DFT results

At the r2SCAN+rVV10 level, the reaction O-H* + Mo(MeCp)(CO)2(NO) → O-Mo(CO)2(NO)* + MeCpH (Mo(MeCp)(CO)2(NO) = dicarbonyl(methylcyclopentadienyl)(nitrosyl)molybdenum) at a full inhibitor layer of (dimethylamino)trimethylsilane (bound by SiMe3(NMe2) + H* → SiC3H9* + C2H7N; 2.7 per nm²) on amorphous Al2O3 film surface with an areal OH density of 7.2/nm² (supercell area of 1.11 nm²) (remark: not checked against measurements; one patch of a glass that a learned potential made; the slab has a lower form) shows a ΔE_rxn (separated reactants → adsorbed products) of 1.68 eV and a ΔEr for non-interacting reactants going to non-interacting products of 1.14 eV.
According to r2SCAN on HSE06 geometries, N on Si's site next to a vacancy of Si in diamond cubic Si [Fd-3m] (charge 0, spin 1/2, about Cs symmetry, nucleus: Si with 4 Si at 2.35 to 2.36 Å, 5.88 Å from the atom with the most spin) (remark: the isotropic part lacks core polarization) has a ²⁹Si isotropic hf coupling (Axx + Ayy + Azz)/3 of -13.2 MHz and an anisotropic ²⁹Si hyperfine constant b (A∥ = a + 2b) of -1.72 MHz.